Q: What does optB88-vdW give for Si5C3Ge2 in Imm2?
A: The density of states within about 0.4 eV of the Fermi energy is 0.149 states/eV per atom.

Task: estimate the r²SCAN result for the (100) surface plane of LaCu2Ge2 in I4/mmm (8.5 Å slab).
Answer: calculated E_gap 0.0 eV